{"compound": "MoRhP", "space_group": "Pnma", "system": "compare: mixture", "method": "PBEsol against the same mixture relaxed again", "formation energy with respect to competing phases (PBEsol) [meV atom⁻¹]": -21}
{"compound": "ZrPdSb", "space_group": "Pnma", "system": "compare: mixture", "method": "PBEsol against the same mixture relaxed again", "formation energy with respect to competing phases (PBEsol) [meV atom⁻¹]": -19}
{"compound": "tetragonal CaCu6Ge2", "space_group": "P4/mmm", "system": "compare: mixture", "method": "PBEsol against the same mixture relaxed again", "formation energy with respect to competing phases (PBEsol) [meV atom⁻¹]": 48}
{"compound": "CaRhSb", "space_group": "Pnma", "system": "compare: mixture", "method": "PBEsol against the same mixture relaxed again", "formation energy with respect to competing phases (PBEsol) [meV atom⁻¹]": 1}
{"compound": "Sr2Ag2Sn", "space_group": "C2/c", "system": "compare: mixture", "method": "PBEsol against the same mixture relaxed again", "formation energy with respect to competing phases (PBEsol) [meV atom⁻¹]": -4}
{"compound": "monoclinic Pd7Se2", "space_group": "P2_1/c", "system": "compare: mixture", "method": "PBEsol against the same mixture relaxed again", "formation energy with respect to competing phases (PBEsol) [meV atom⁻¹]": 10}